{"compound": "ordered Mg₁.₅Zn₀.₅IrSi", "space_group": "P3m1", "method": "DFT-r2SCAN", "formation energy [eV/atom]": -0.61}
{"compound": "GaB3As3Sb", "space_group": "P3m1", "method": "SCAN", "formation energy [eV/atom]": 0.12}
{"compound": "BaNiPF", "space_group": "P4/nmm", "method": "DFT (LDA)", "remark": "doubtful: it includes the strain energy of another functional's geometry", "formation energy [eV/atom]": -2.03}
{"compound": "ordered CdSn₀.₅Si₀.₅As₂", "space_group": "I4̄", "method": "PET-OMAD-S (machine-learned potential)", "formation energy [eV/atom]": -0.09}